First-principles data

At the EAM (force field) level, Ti4CoCuAl4 in No. 38 (remark: doubtful: it relaxed to a cell whose proportions differ from the given one's by over 8%) shows a bulk modulus B of 77 GPa.
According to GGA-PBEsol, HfAl2 in No. 191 has a bulk modulus B of 117 GPa.